Simulation summary

missing O atom near the interface of SiO2 on a relaxed Si0.25Ge0.75(001) substrate, in a-SiO2, 4.4 Å from interface 2, site bonded to 2 Si, EF at the Si0.25Ge0.75 VBM, referenced to molecular O2 | HISS (remark: one site in one model; not checked against measurements) | formation energy of the defect with charge q = 0 5.63 eV
2H-molybdenum disulphide in P63/mmc, C_S–W_Mo center, 2H polytype, at the measured lattice, charge 0, Cs symmetry, atom: the defect's C, with 1 W and 2 Mo as neighbours | DFT-r2SCAN | Einstein wavenumber ν̃_E in the stiffest direction with the remaining atoms held fixed 636 1/cm | second-highest vibrational wavenumber from the single-atom partial Hessian (all other atoms frozen) 598 1/cm | Einstein wavenumber along the softest principal axis (all other atoms fixed) 576 1/cm
HfNF2(ads) → HfNF(ads) + F(ads) on HfN(100) with mixed Hf/N termination | optB88-vdW//rev-vdW-DF2 (remark: the same calculation in rev-vdW-DF2 missed its lab check) | activation barrier relative to the adsorbed reactant 1.12 eV
the aqueous cleavage of the Si-N bond of Si(OH)3-NH2 (a cluster model of silicon nitride) by water (helped by H3PO4), 3 further explicit waters, etchant at 1 mol/L, associative path | ωB97M-V/SMD//B3LYP-D4 (remark: this method missed its lab check; another of the molecules may react from a side branch more easily; ωB97M-V's Si-N barriers are far below those from measured etch rates) | gas-phase electronic energy term in the Gibbs free energy barrier ΔG‡ at 25 °C 132.3 kJ/mol | continuum solvation contribution to the Gibbs energy of activation at 25 °C -106.5 kJ/mol | vibrational zero-point term in the activation Gibbs energy at T = 25 °C 3.7 kJ/mol | thermal correction to ΔH‡ at 25 °C (ZPE not included) -1.9 kJ/mol | entropic contribution (−TΔS‡) to the Gibbs free energy of activation at 25 °C 3.8 kJ/mol